Simulation summary

diamond cubic Si (Fd-3m), Au on Si's site next to In on Si's site, charge -1, spin 1/2, about Cs symmetry by PBEsol on HSE06 geometries => net unpaired spin on all gold atoms combined 0.14 electrons, net unpaired spin on all indium atoms combined 0.01 electrons, net unpaired spin on all silicon atoms combined 0.85 electrons
rutile germanium(IV) oxide, Au substitutional on Ge (Au_Ge), 0 charge state, S = 1/2, approximate C2h symmetry by DD-PBE0 on HSE06 geometries => net unpaired spin on all gold atoms combined 0.44 electrons, net unpaired spin on all germanium atoms combined 0.01 electrons, net unpaired spin on all oxygen atoms combined 0.55 electrons